Calculated properties

We ran DFT (r2SCAN) on Gd2NiRu3 in R-3m and found that its density is 10.89 g/cm³, its energy above competing phases is -5 meV/atom, its cohesive energy is 5.56 eV/atom and its states at Fermi level is 0.74 per eV per atom. When the point defect Nd_Ti in orthorhombic In2TiO5 in Pnma is calculated with the study of a defect (r²SCAN, against HSE06's band edges), the defect's formation energy in mid-gap, under the growth that favours it is 4.35 eV. When Mg2ZrTl in P4/mmm is calculated with DFT (r2SCAN) (remark: the magnetic order is undecided), the largest atomic moment is 0.36 μB, the magnetisation is 0.00 T, the size of the spin polarisation at Fermi level is 0.00 % and the lead of parallel spins over the best other order is -2 meV per magnetic atom. When the point defect Cr_Ti in orthorhombic Sc2TiO5 in Cmc2_1 is calculated with the study of a defect (r²SCAN, against HSE06's band edges), the defect's formation energy in mid-gap, under the growth that favours it is 0.69 eV.